First-principles data

[DD-PBE0 on HSE06 geometries] zircon-type hafnium silicate, pair made of La substituting for Hf and Si on the Hf site, charge -2, spin 1/2, about C1 symmetry, nucleus: Hf with 8 O at 2.00 to 2.36 Å, 3.94 Å from the atom with the most spin: atomic spin population (Voronoi partitioning) = 0.002 electrons
[r²SCAN] added W atom in a-Si₂N₂O, charge state 0, averaged over cells (remark: a learned potential made the glass): W Bader charge, transition-state configuration of migration = 0.83 e, total magnetization at the diffusion saddle point = 2 μ_B, minimum W–neighbour separation at the saddle point of the migration path = 1.97 Å, deformation energy of the glass at the diffusion transition state = 5.08 eV
[B2GP-PLYP-D3(BJ)//ωB97X-D3(BJ)] gaseous SbMe2(NEtMe), name: (ethylmethylamido)dimethylantimony (remark: not checked against measurements): VIE = 7.74 eV, adiabatic ionization energy = 7.14 eV
[r2SCAN+rVV10] α-cristobalite SiO2(101) with 4.9 single silanols per nm², N atom (in Cl2H2NV; bonded to 2 H and V; donating an H bond to O) of the adsorbed product of the step O-VCl3* + NH3 → O-VCl2(NH2)* + HCl (earlier: VCl4 binds at O-H and loses Cl as HCl), coverage 0.61 per nm² (remark: the product may have lower forms): d_min(N–H) = 1.01 Å, largest bond length d(N–H) = 1.02 Å, d(N–V) = 1.79 Å, H···O distance as donor D in D–H···O = 2.20 Å, Δz above the uppermost heavy atom of the adsorbate-free surface = 1.5 Å
[HSE] cubic boron arsenide, pair made of Be substituting for B and a missing B atom, most stable geometry for each charge state (remark: the spin is unsure; not checked against measurements): transition level ε(0/-) measured from the VBM = 0.42 eV, ∂(ε(0/-1) − E_VBM)/∂P = -6 meV/GPa, linear pressure coefficient of E_CBM − ε(0/-1) = 0 meV/GPa
[LC-ωPBE-D3(BJ)/SMD//B3LYP-D4] the aqueous cleavage of the Si-F bond of Si(SiH3)3-F (a cluster model of silicon after a halogen's etch) by water, 6 further explicit waters, in pure water, an alternative to the lowest path found, associative path (remark: this method missed its lab check; rough, as a constrained structure stands in for a saddle): Gibbs free energy barrier at 25 °C (largest rise from the reactants or any preceding minimum) = 60.5 kJ mol⁻¹
[GGA-PBEsol] Mg on Hf's site in a stack of monoclinic HfO2(010) between Mo(110) electrodes, 2.8 Å from the electrode's outer plane at interface 1, at a site bonded to 1 Mo + 5 O, 9.4×10¹³ per cm² (remark: one site in one model; includes another atom's leaving its site): Bader electron transfer from the defect to the electrode = -0.62, qB(Mg), the net Bader charge = 1.69 e
[r2SCAN+rVV10 on rev-vdW-DF2 geometries] bare (111)-oriented iridium surface, ordered monolayer of the phosphonic acid C11H25O3P (R-PO(OH)2 → RPO3H* + ½ H2, R = undecyl), surface density 4.49 molecules per nm², 2 in each cell (remark: this kind of calculation missed its lab check; such changes were mostly too negative): ΔWF upon coating = -2.10 eV
[r²SCAN] amorphous 3:2:1 indium-gallium-zinc oxide, Ga atom (bonded to 4 O; 3.84 Å from the defect) at an O vacancy (charge +2; the missing O was bonded to 1 In, 1 Ga and 2 Zn; nearest metals In at 2.2 Å, Zn at 2.3 Å, Ga at 2.5 Å, Zn at 2.6 Å and In at 3.6 Å) (remark: not checked against measurements; a learned potential made the glass; includes a lasting rearrangement of the glass; without the cell's charged background, about 0.2 eV higher per unit of positive charge; with the core hole its sign may differ): initial-state chemical shift of the Ga 1s binding energy from its mean in the defect-free film = -0.14 eV, initial-state gallium 1s core-electron binding energy minus that of the same atom without the defect = 0.05 eV
[r2SCAN with semicore states] a-In-Ga-O (cation ratio In:Ga = 1:5), O atom (bonded to 1 In and 2 Ga at 1.80 to 2.16 Å), quenched structure 5, no defects (remark: such values missed their lab check; a learned potential made the glass): ¹⁷O quadrupole coupling constant (C_Q) = 5.03 MHz
[LAK on r2SCAN geometries] Si₃Ge in the P-4m2 structure with 4.17% Tl occupancy of the Si sublattice (1.5×10²¹ cm⁻³), ordered alloy, neutral dopants (periodic supercell), site neighbored by 2 Si and 2 Ge, pristine r2SCAN lattice, site symmetry mm2, spin-orbit coupling excluded (remark: the same calculation in HSE06 missed its lab check; another form is close in energy, and other methods may prefer it): m*_opt along c (rigid-band model of the undoped host at the same hole density) = 0.390 m₀, conductivity effective mass perpendicular to c for the undoped host with rigid bands at the same hole concentration = 0.388 m₀
[PBEsol ΔSCF on r2SCAN+rVV10 geometries] a-Al₂O₃ functionalized with OH at 7.2 groups/nm², C atom (in a molecule with no bond to the surface; bonded to H, 2 C and Ru; C-C 1.41 to 1.42 Å, C-Ru 2.25 Å; one of 6 alike) of intact adsorbed (benzene)(1,3-cyclohexadiene)ruthenium, at a coverage of 0.90/nm² (remark: not checked against measurements; one small patch, and a learned potential made the glass; the surface is metastable, as it has a lower form): core-level C 1s binding-energy shift (relative to C bonded to H, 2 C and Ru in gaseous Ru(C6H6)(chd), a mean over 6 such atoms) = -0.59 eV
[PBEsol ΔSCF on r2SCAN+rVV10 geometries] clean hexagonal La₂O₃(0001), surface O atom (bonded to 4 La; 0.7 Å below the adsorbate-free surface's top heavy atom) beside intact adsorbed aniline, at a coverage of 0.83/nm² (remark: its lab check passed, but had no case like this; the substrate's O line converged slowly; a little less sure, as it converged slowly): O 1s core-level shift with respect to the substrate line = -0.18 eV
[LAK with a full core hole on r2SCAN geometries] a-Ga-Zn-O (cation ratio Ga:Zn = 1:1), O atom (of a hydroxyl; neighbours Zn at 1.92 Å (which has 4 O), Zn at 2.11 Å (4 O), Zn at 2.21 Å (4 O); H at 0.976 Å; 0.98 Å from the defect) at interstitial H (charge +1; as a hydroxyl; nearest metals Zn at 2.4 Å, Zn at 2.4 Å, Zn at 2.4 Å, Zn at 2.7 Å and Ga at 2.7 Å), 1 eV broadening, energies calibrated against the measured ZnO peak (remark: not checked against measurements; a learned potential made the glass): cross section at the 1st of 3 maxima in the O K-edge NEXAFS spectrum = 1.53 Mb, oxygen K-edge photoabsorption cross section at peak 2 of 3 = 0.96 Mb, σ_peak (O K-edge XAS, peak 3 of 3) = 0.54 Mb
[r²SCAN] hafnium nitride (Fm3̄m, No. 225), substrate-free layer, 2.25 nm thick, parallel to the (100) plane, thickness of 10 atomic planes (remark: this method missed its lab check on elements' work functions): WF = 2.11 eV
[binary-encounter-Bethe (BEB) theory on G0W0 levels//ωB97X-D3(BJ)] gaseous TeO2(OH), name: hydroxodioxotellurium (remark: not checked against measurements): total cross section for ionization by electron impact at 100 eV = 9.20 Å², total cross section for ionization by electron impact at 200 eV = 7.69 Å², total cross section for ionization by electron impact at 500 eV = 4.71 Å², total cross section for ionization by electron impact at 1000 eV = 2.90 Å²